DFT results

Crystal; System; Method; Remark; Result
O vacancy near the nitrided SiO2/4H-SiC interface (polar faces); 0.4 Å into the amorphous SiO2 from interface 1, the Si face, (0001), of 4H-SiC against nitrided SiO2, total charge 0, reaction: Si-Si + NH3 → Si-NH2 + H-Si; HISS; "one path at one site in one model; an end point may not be fully relaxed; may include a change elsewhere in the stack; more than one step, with one saddle converged; the path dips below its start; not checked against measurements"; E_a (forward) 0.65 eV
ordinary near-interface As–As bond in Al2O3/In0.5Ga0.5As(001) (As-terminated substrate); 1.2 Å into the In0.5Ga0.5As from interface 1, the upper As-terminated (001) face of In0.5Ga0.5As against Al2O3, total charge 0, reaction: among the atoms of As-As + HCl, a step that breaks As-As and As-H and forms As-As and As-H; r2SCAN+rVV10; "one path at one site in one model; a more direct path may be much lower; not checked against measurements"; "E_a (forward) 1.63 eV; reverse activation energy 2.39 eV"
O vacancy near the interface of SiO2 deposited on the polar faces of GaN; 2.8 Å into the amorphous SiO2 from interface 2, the N face, (000-1), of GaN against SiO2, total charge 0, reaction: Si-Si + H2 → Si-H + H-Si; r2SCAN+rVV10; "one path at one site in one model; not checked against measurements"; "E_a (forward) 1.10 eV; reverse activation energy 2.76 eV; ΔE_rxn -1.66 eV"
•Si≡Si3 defect near the SiO2/Si(001) interface in model 3; 0.8 Å into the Si from interface 2, total charge 0, reaction: Si• + HCl → Si-Cl + H; DFT-HSE06; "one path at one site in one model; the start was held apart, and is no minimum; the released atom ends up bonded, not free; may include a change elsewhere in the stack; not checked against measurements"; "E_a (forward) 0.58 eV; ΔE_rxn -0.52 eV"